PBEsol gives CsK3Te2 in P-4m2 an electron effective mass m* of 0.30 m₀.
HSE06 gives monoclinic Zn₄Sn₂TeSe₅ in #12 a volume of 22.4 Å³/atom.
r2SCAN+D4 gives Rb3LuBrCl5 in P1 an electron effective mass m* of 0.45 m₀.
WC predicts that RhMg in R-3m has a theoretical electronic band gap of 0.00 eV.
PET-OMat-S (machine-learned potential) predicts that tetragonal Zr₂CuHg intermetallic in #123 has a formation energy from the elements of -0.13 eV atom⁻¹.
PBEsol predicts that BaSr3Ni4Si4 in I4mm (remark: without LO-TO splitting) has an ω_max(Γ) of 361 1/cm.
MS-PBEl gives tetragonal Hf₃Co₂Cu intermetallic in #123 a D(E) averaged from about 0.2 eV below to about 0.2 eV above E_F of 0.876 states/eV per atom.
LDA predicts that monoclinic I in #13 ((001)-plane biaxial strain: +1%) has a min. optical phonon freq. at Γ (imag. as negative) of 38.46 1/cm.
PET-MAD-S 1.6 (machine-learned potential) predicts that GaAl6As5Sb2 in R3m has a polycrystalline shear modulus in the Voigt-Reuss-Hill approximation of 35.60 GPa, an E_VRH of 89.59 GPa, an elastic constant C11 of 113.7 GPa, an elastic constant C12 of 37.95 GPa, an elastic constant C13 of 31.19 GPa and an elastic constant C33 of 128.0 GPa.
LDA gives omega-Ti (+0.75% axial strain in the [0001] direction) (remark: without LO-TO splitting) an ω_max(Γ) of 218 1/cm.
LDA (VWN) gives Fr2TlScCl6 in Fm-3m a theoretical electronic band gap of 3.37 eV.
HSE06 predicts that hexagonal SnBeSeTe in #186 has a theoretical E_g^dir of 2.385 eV and an orientationally averaged effective hole mass (harmonic average) of 0.346 m₀.
PBEsol predicts that orthorhombic lanthanum copper tin sulfide LaCuSnS₃ in #40 has a density of 5.070 g/cm³, an average distance from each atom to its closest neighbor of 2.465 Å, a lattice parameter a of 10.78 Å, a cell parameter along the b axis of 12.56 Å, a lattice parameter c of 4.036 Å and an average of the 6 shortest interatomic distances from the La site of 2.846 Å.
r2SCAN predicts that monoclinic Sn₄PbGeSi₂ in #8 has a formation energy from the elements of 0.17 eV atom⁻¹.
HSE06 predicts that trigonal In₃Ga₃P₄As₂ in #156 has a theoretical E_g^dir of 0.960 eV and an orientationally averaged effective hole mass (harmonic average) of 0.224 m₀.
r2SCAN gives tetragonal tantalum phosphide TaP in #109 a volume of 15.7 Å³/atom.
r2SCAN gives monoclinic tantalum selenide Ta₂Se₅ in #15 a theoretical E_g^dir of 0.303 eV.
r2SCAN+rVV10 gives monoclinic ordered WTe₁.₂₅Se₀.₇₅ in #8 an orientationally averaged effective hole mass (harmonic average) of 1.192 m₀, a frequency of the highest optical mode at Γ in the computed cell of 280.3 1/cm and an excess enthalpy over a mechanical mixture of P63/mmc WSe₂ and P63/mmc WTe₂ of 18.89 meV per atom.
LDA gives tetragonal RbCl₂F in #123 (-0.5% axial strain in the [100] direction) a strain energy of 0.099 meV per atom and a longitudinal stress in uniaxial tension (+) or compression (−) of -0.133 GPa.
PBEsol predicts that orthorhombic beryllium zinc sulfide BeZnS₂ in #31 (remark: without LO-TO splitting) has an ω_max(Γ) of 588 1/cm.
HISS gives orthorhombic lead strontium oxide Pb₃SrO₄ in #65 (remark: doubtful) an electron effective mass m* of 0.17 m₀.
PET-OMat-S+D3(BJ) (machine-learned potential) predicts that LuBiO4 in P2/c (remark: without LO-TO splitting) has an ω_max(Γ) of 628 1/cm.
HSE06 predicts that GaAlAsBi in Pmc21 (on the lattice of GaAlAsSb) has a theoretical E_g^dir of 0.385 eV.
HSE06 gives tetragonal SrCa₂Al intermetallic in #99 a formation energy from the elements of -0.07 eV atom⁻¹.
r2SCAN+D3(BJ) gives monoclinic W₂MoS₅Se in #8 an orientationally averaged effective hole mass (harmonic average) of 0.706 m₀.
HSE06 gives La2NiZnSi2 in Pmm2 (remark: doubtful: it includes the strain energy of another functional's geometry) a formation energy from the elements of -0.73 eV atom⁻¹.
PET-OMAD-S (machine-learned potential) predicts that La4S4TeSe in C2/m has a volume of 33.9 Å³/atom.
HSE06 gives trigonal Ge₃S₄Te₂ in #156 a theoretical electronic band gap of 0.00 eV.
LDA gives hexagonal lithium beryllium phosphide LiBeP in #187 a D(E) averaged from about 0.2 eV below to about 0.2 eV above E_F of 0.103 states/eV per atom.
PBEsol gives Ti2WNbRu4 in P4/mmm a min. optical phonon freq. at Γ (imag. as negative) of -43.58 1/cm.
PBEsol gives RhPd in P-3m1 a volume of 14.1 Å³/atom.
HSE06 predicts that tetragonal molybdenum ruthenium silicide MoRu₂Si in #123 has a volume of 13.2 Å³/atom.